DFT results

Formula, Case, Method, Remark, Quadrupole coupling C_Q of ¹⁷O [MHz]
InGaZnO4 quenched into the amorphous state at 270 K ps⁻¹, "O atom (bonded to 2 In and 1 Ga at 1.84 to 2.29 Å), defect-free, quenched sample 6", LAK on r²SCAN geometries, such values missed their lab check; a learned potential made the glass, 5.61